Computed values

DFT-PBEsol predicts that cubic lanthanum aluminum oxide has a lowest optical-branch frequency at the BZ center (negative for an imaginary mode) of 150.6 cm⁻¹.